Calculated properties

As in place of one Si atom 0.4 Å below the Si-terminated ZrSi2(021) surface (axes c < a < b) was studied in rev-vdW-DF2, where its height of As relative to the top atomic plane of the clean surface equals -0.31 Å, its off-center displacement of As equals 0.10 Å, its shortest As–Si distance equals 2.58 Å, its shortest As–Zr distance equals 2.80 Å, its QTAIM charge of As equals -0.77 e and its maximum host-atom displacement equals 0.05 Å.